DFT results

With r²SCAN, we obtain for a (100)-oriented tetragonal CsK2OsO4 surface (space group No. 119) (9.6-Å-thick slab) a CBM depth below vacuum of 3.20 eV.
With PBEsol, we obtain for a (100)-oriented tetragonal ordered Cd0.2Hg0.8Te surface (space group No. 119) (6.9-Å-thick slab) a CBM depth below vacuum of 4.14 eV.
With r²SCAN, we obtain for a (11-20)-oriented rhombohedral RaWF6 surface (space group No. 166) (11.4-Å-thick slab) (remark: doubtful: the smearing may have much effect on the result) a CBM depth below vacuum of 3.75 eV.
Calculations on the (100) surface of InAl2N3 (space group Imm2) (9.6 Å film) with PBEsol yield a CBM depth below vacuum of 4.04 eV.
With PBEsol, we obtain for a (010)-oriented monoclinic K5AuCl4 surface (space group No. 12) (6.7-Å-thick slab) a CBM depth below vacuum of 1.58 eV.
Calculations on a (100)-oriented tetragonal LaAgOSe surface (space group No. 129) (8.2-Å-thick slab) with r²SCAN yield a CBM depth below vacuum of 2.43 eV.
With r²SCAN, we obtain for a (010)-oriented monoclinic Cs2Tl3Cl5 surface (space group No. 12) (9.1-Å-thick slab) a CBM depth below vacuum of 1.14 eV.
With r2SCAN+D3(BJ)-ATM, we obtain for a neutral Cu vacancy in a sheet of CuF3 (32-atom cell) a CBM depth below vacuum of 9.17 eV.
Calculations on a (11-20)-oriented trigonal In2Ga2PSb3 surface (space group No. 156) (8.7-Å-thick slab) with HISS+SOC yield a CBM depth below vacuum of 3.70 eV.
With HSE06, we obtain for an aluminum dopant on a gallium site (next to 1 Ga, 1 S and 2 Te) in a sheet of Ga3TeSeS (doped with 5.56% aluminum) (remark: doubtful) a CBM depth below vacuum of 3.48 eV.
With r2SCAN+rVV10, we obtain for a (001)-oriented monoclinic KNaZnO2 surface (space group No. 15) (4.4-Å-thick slab) a CBM depth below vacuum of 1.62 eV.
With r²SCAN, we obtain for a (10-11)-oriented hexagonal WN2 surface (space group No. 181) (7.9-Å-thick slab) a CBM depth below vacuum of 5.02 eV.
Calculations on the (100) surface of Fr5HF4 (space group I4/m) (9.7 Å film) with HSE06 yield a CBM depth below vacuum of 0.64 eV.
With r²SCAN, we obtain for a (001)-oriented orthorhombic PbTe2 surface (space group No. 58) (4.7-Å-thick slab) a CBM depth below vacuum of 3.58 eV.
Calculations on a (010)-oriented orthorhombic Na2PtS2 surface (space group No. 71) (13.2-Å-thick slab) with rev-vdW-DF2 yield a CBM depth below vacuum of 4.31 eV.
Calculations on a (010)-oriented orthorhombic CdS surface (space group No. 59) (12.7-Å-thick slab) with TASK yield a CBM depth below vacuum of 3.28 eV. Experimentally, CdS (P63mc) has an electron affinity of 4.5 eV (n-type).
With PBEsol, we obtain for the (010) surface of Ge2Sb2SeTe4 (space group Cm) (8.9 Å film) a CBM depth below vacuum of 4.57 eV.
With r2SCAN+rVV10, we obtain for a (100)-oriented tetragonal CsCuF3 surface (space group No. 127) (6.4-Å-thick slab) a CBM depth below vacuum of 5.40 eV.
With LDA, we obtain for a (11-20)-oriented hexagonal Sr2Zn2GeSn surface (space group No. 187) (8.9-Å-thick slab) a CBM depth below vacuum of 3.48 eV.
With r²SCAN, we obtain for a (101)-oriented tetragonal Rb2NiBr4Cl2 surface (space group No. 139) (5.8-Å-thick slab) a CBM depth below vacuum of 5.66 eV.
With r2SCAN+rVV10, we obtain for a (10-10)-oriented rhombohedral Pb4S2SeTe surface (space group No. 166) (3.7-Å-thick slab) a CBM depth below vacuum of 3.77 eV.
With r²SCAN, we obtain for a (100)-oriented monoclinic YAgSnTe3 surface (space group No. 11) (8.5-Å-thick slab) a CBM depth below vacuum of 3.66 eV.
With vdW-DF, we obtain for the (100) surface of VNbO4 (space group P-421m) (7.0 Å film) a CBM depth below vacuum of 4.94 eV.
With WC, we obtain for a (010)-oriented monoclinic Ag2CdSiS3Se surface (space group No. 8) (7.8-Å-thick slab) a CBM depth below vacuum of 4.32 eV.
With r2SCAN+D3(BJ)-ATM+SOC, we obtain for the (010) surface of Ga2SSeTe (space group Cm) (3.9 Å film) a CBM depth below vacuum of 3.37 eV.
With HSE06, we obtain for a (001)-oriented perovskite YVO3 surface (space group No. 62) (5.2-Å-thick slab) a CBM depth below vacuum of 2.45 eV.
With r2SCAN+rVV10, we obtain for the (001) surface of FeTi2O5 (space group Cmcm) (15.0 Å film) a CBM depth below vacuum of 3.45 eV.
Calculations on a (010)-oriented monoclinic SrAgVTe3 surface (space group No. 11) (4.2-Å-thick slab) with r²SCAN yield a CBM depth below vacuum of 4.54 eV.
With HISS, we obtain for a (010)-oriented orthorhombic AgGaS2 surface (space group No. 33) (4.0-Å-thick slab) a CBM depth below vacuum of 3.25 eV.
With PBEsol, we obtain for a (010)-oriented monoclinic Sn2BiSbTe5 surface (space group No. 8) (9.3-Å-thick slab) a CBM depth below vacuum of 4.25 eV.
With EV93, we obtain for a (11-20)-oriented rhombohedral Sc2Te3 surface (space group No. 148) (10.6-Å-thick slab) a CBM depth below vacuum of 4.46 eV.
With r2SCAN+rVV10, we obtain for a two-dimensional crystal of monoclinic BiInSb2Te6 (space group No. 6) (2-layer) (remark: doubtful) a CBM depth below vacuum of 4.83 eV.